Computed values

At the SevenNet-l3i5 (machine-learned potential) level, GaGeSb in R-3m, No. 166 shows a G_Hill of 17.73 GPa, a VRH Young's modulus of 46.80 GPa, a C11 of 66.53 GPa, a C12 of 31.37 GPa, a C13 of 30.52 GPa and a C33 of 71.08 GPa.

According to r2SCAN+rVV10, the point defect Co_B in h-boron nitride in P6_3/mmc, No. 194 (1 in 24) has a lattice parameter a of 2.514 Å, a c-axis length of 6.598 Å, a ⟨dNN⟩ (dopant site, 3-fold coordination) of 1.825 Å and a relative change in mean atomic volume of 2.193 %.

According to DFT (r2SCAN), a neutral Te vacancy (next to 4 Sr and 2 Y) in Sr4YTe5 in I4/m (30-atom cell) has a mean outward displacement of first-shell atoms from the defect site of -0.011 Å and a maximum host-atom displacement of 0.197 Å.

At the DFT (LDA) level, the neutral point defect Se_Cr (site 1 of 3) in Cr5Se8Tl in C2/m, No. 12 (28-atom cell) shows a theoretical ε(lowest unoccupied) − ε(highest occupied) of 0.000 eV.

At the r2SCAN+rVV10 level, the neutral point defect V_Pd (site 2 of 4) in Co2Fe3Ni3Pd4 in Pmm2, No. 25 (48-atom cell, from the pure elements) (remark: doubtful: it includes the strain energy of another functional's geometry) shows an energy of formation of 2.2 eV.

At the r2SCAN+D3(BJ) level, the point defect Hg_Ag in AgS2 in Fmmm, No. 69 (1 in 10) shows a lattice parameter a of 3.710 Å, a unit-cell parameter b of 10.55 Å, a c-axis length of 12.76 Å, a ⟨dNN⟩ (dopant site, 4-fold coordination) of 2.636 Å and a relative change in mean atomic volume of 0.904 %.

According to DFT (PBEsol), the CoGe2In3Sc3 (10-10) surface in P-62m, No. 189 (12.1 Å film) has a work function of 3.7 eV.

At the DFT (PBEsol) level, the Si2Ta2V (100) surface in P4/mbm, No. 127 (6.4 Å film) shows a work function of 4.5 eV.